Q: What does HSE06 give for an O interstitial near the HfO2/GaN(0001) interface (1.0 Å into the amorphous HfO2 from interface 1, the Ga face, (0001), of GaN against HfO2, bonded to 2 Ga + 1 N at charge +2, bonded to 1 Ga + 2 Hf at charge -2) (remark: one site in one model; a metastable level; its depth differs with its charge; this method missed its lab check)?
A: The (+2/+1) charge transition level above the VBM of GaN is 0.65 eV, the conduction band minimum of GaN minus the (+2/+1) charge transition level is 2.56 eV, the defect level (+2/+1) above E_V of a-HfO2 is 1.65 eV and the (+2/+1) charge transition level below the CBM of amorphous HfO2 is 3.90 eV.

Q: What does TASK give for the nitrogen vacancy with an added fluorine atom near the interface of Si3N4 deposited on the polar faces of GaN (a-Si3N4/GaN(0001) Ga-face, interface 1, 1.5 Å into the a-Si3N4) (remark: one site in one model; a metastable level in HSE06; the defect moves or rebonds away from this site; the same calculation in HSE06 missed its lab check)?
A: The (+2/+1) charge transition level above the VBM of GaN is 1.66 eV.

Q: What does HSE06 give for N on O's site near the interface of SiO2 on the polar faces of GaN (1.3 Å into the amorphous SiO2 from interface 1, the Ga face, (0001), of GaN against SiO2, at a site bonded to 1 Ga + 1 Si) (remark: one site in one model; includes a wider rearrangement of the stack; not converged with the cell's size; this method missed its lab check)?
A: The (+3/0) charge transition level above the VBM of GaN is 1.12 eV, the conduction band minimum of GaN minus the (+3/0) charge transition level is 2.09 eV, the defect level (+3/0) above E_V of a-SiO2 is 2.16 eV and the (+3/0) charge transition level below the CBM of amorphous SiO2 is 5.31 eV.

Q: What does HSE06 give for vacant Ga site near the interface of pseudomorphic Al0.25Ga0.75N on GaN(0001) (6.2 Å deep in GaN from interface 1, the Ga-polar (0001) face of GaN in contact with Al0.25Ga0.75N, 4-fold N coordinated) (remark: one site in one model; a metastable level; a broken-symmetry spin state; this method missed its lab check)?
A: The (+1/0) charge transition level above the VBM of GaN is 0.72 eV, the conduction band minimum of GaN minus the (+1/0) charge transition level is 2.49 eV, the (+1/0) charge transition level above the VBM of Al0.25Ga0.75N is 0.99 eV and the conduction band minimum of Al0.25Ga0.75N minus the (+1/0) charge transition level is 2.73 eV.